Gd6RhCl10 (P-1), 155Gd Mössbauer spectrum | r²SCAN+rVV10 | mean isomer shift against a source in SmPd3 0.54 mm/s
hexagonal Gd5Rh3 (P63/mcm, hexagonal), 155Gd Mössbauer spectrum | r2SCAN | mean isomer shift against a source in SmPd3 0.00 mm/s
tetragonal Gd3Ga2 (I4/mcm, tetragonal), 155Gd Mössbauer spectrum | r2SCAN | mean isomer shift against a source in SmPd3 0.31 mm/s
monoclinic Gd2RuO6 (C2/c, monoclinic), 155Gd Mössbauer spectrum | r2SCAN | mean isomer shift against a source in SmPd3 0.54 mm/s
orthorhombic Gd3BiO7 (Cmcm, orthorhombic), 155Gd Mössbauer spectrum | r2SCAN | mean isomer shift against a source in SmPd3 0.55 mm/s
monoclinic Gd4B4O11F2 (C2/c, monoclinic), 155Gd Mössbauer spectrum | r2SCAN | mean isomer shift against a source in SmPd3 0.59 mm/s
monoclinic Gd8Rh5C12 (C2/m, monoclinic), 155Gd Mössbauer spectrum | r2SCAN | mean isomer shift against a source in SmPd3 0.47 mm/s
orthorhombic Gd4Zn3Si5 (Pmm2, orthorhombic), 155Gd Mössbauer spectrum | r2SCAN | mean isomer shift against a source in SmPd3 0.60 mm/s